{"formula": "tetragonal Ta₄CoNi", "sg": "I422", "xc": "revPBE", "remark": "doubtful: it includes the strain energy of another functional's geometry", "energy of mixing from Ta2Co and Ta2Ni in the I4/mcm structure [meV/atom]": -4.035}